Calculated properties

r²SCAN+DMFT at 600 K, paramagnetic gives Sr2RuNbO6 in P-62c a highest DMFT-calculated instantaneous local moment along the quantization axis of 1.25 μ_B and a largest screened local moment along one axis from paramagnetic DMFT of 0.00 μ_B.

DFT (r2SCAN) gives pyrochlore Y2Hf2O7 in Fd-3m, cubic a magnetic moment of 0.00 μB per atom.

DFT (r2SCAN) gives CuTiMoS4 in Imma, orthorhombic a maximum on-site magnetic moment of 1.59 μ_B, a saturation magnetic polarisation Js of 0.00 T, a modulus of the electron spin polarization P(EF) of 0.00 % and a magnetic energy difference ΔE = E_other − EFM (lowest-energy other order) of -163 meV per magnetic atom.

DFT (r2SCAN) predicts that the (010) face of VO in Pbcm, orthorhombic has a surface formation energy of 1.72 J/m^2.

r²SCAN+rVV10 predicts that Zn3O2S in Cc, monoclinic has a magnetic moment of 0.00 μB per atom.

r²SCAN+rVV10 gives Nb2VS4 in Pbcn, orthorhombic a G of 81 GPa and a Young's modulus of 194 GPa.

hybrid DFT (HSE06) predicts that NiZnP2 in Cmcm has a calculated E_gap of 0.00 eV.

G0W0 from r²SCAN, with r²SCAN's spin-orbit correction predicts that HgZn2In4Se9 in C2, monoclinic (light: sun, lifetime: 1, gap: G0W0, bands: semilocal) has a calculated band-gap energy (Eg) in the PV cell of 1.80 eV.

DFT (r2SCAN) gives Mn2NiZn in Fm-3m, cubic a magnetic moment of 2.05 μB per atom.

DFT (r2SCAN) gives BaCu2Si2O7 in Pnma, orthorhombic a formation energy per atom of -2.37 eV/atom.

DFT (r2SCAN) predicts that ZrMn2Pd3 in P-3m1 has a calculated E_gap of 0.00 eV.

DFT (r2SCAN) predicts that Cu4GeO4 in P42/n has a calculated minimum vertical gap between the valence and conduction bands of 1.04 eV.

r²SCAN+U gives Ni2PtO4 in Cmmm, orthorhombic a magnetic moment of 0.00 μB per atom.

DFT (r2SCAN) gives K2NaCr3H12 in C2/c, monoclinic a bulk modulus B0 of 30 GPa.

DFT (r2SCAN) predicts that TaF in P42/m has a formation energy per atom of -1.83 eV/atom.

DFT (r2SCAN) gives ZnAu2SiS4 in I-4, tetragonal a formation energy per atom of -0.42 eV/atom.

DFT (r2SCAN) gives Cr2Ge in Pnma, orthorhombic a formation energy per atom of -0.02 eV/atom.

hybrid DFT (HSE06) predicts that BiOsO4 in P-1, triclinic has a maximum on-site magnetic moment of 1.26 μ_B and a saturation magnetic polarisation Js of 0.00 T.

PBEsol+DMFT at 600 K with a fixed double counting, paramagnetic predicts that Mn2Al3Si2 in I4/mmm, tetragonal (double counting: fixed, bands: pbesol, kelvin: 600) has a band gap of the paramagnetic state from DMFT of 0.0 eV, a DMFT mass enhancement of 1.27, a coefficient of the T-linear electronic heat capacity per formula unit in DMFT of 7.5 mJ/(mol K²), a long-time local moment from DMFT of 0.21 μ_B and a highest DMFT-calculated instantaneous local moment along the quantization axis of 1.80 μ_B.

DFT (r2SCAN) predicts that CoNi4GeTe2 in R3m, rhombohedral has a formation energy per atom of -0.03 eV/atom.

hybrid DFT (HSE06) predicts that ordered In0.5Ga0.5VO3 in C2/m, monoclinic has a calculated minimum vertical gap between the valence and conduction bands of 2.38 eV and a calculated density of 5.60 g/cc.

r²SCAN+U gives Sr2CrTiO6 in Fm-3m, cubic a maximum on-site magnetic moment of 1.64 μ_B, a saturation magnetic polarisation Js of 0.00 T and a magnetic energy difference ΔE = E_other − EFM (lowest-energy other order) of -22 meV per magnetic atom.

r²SCAN+rVV10 gives Sb2S in R-3m, rhombohedral a V/N of 35.4 Å^3/atom.

r²SCAN+rVV10 gives NbWS5 in P63mc a calculated E_gap of 0.00 eV.